First-principles data

Within r²SCAN, hafnium tantalum nitride (Hf4Ta3N8) (R-3m, #166) is found to have a mean atomic volume of 11.6 Å³/atom. Dy2GeI2 (P-3m1, #164) was studied in r²SCAN+rVV10, where its mean atomic volume equals 32.2 Å³/atom.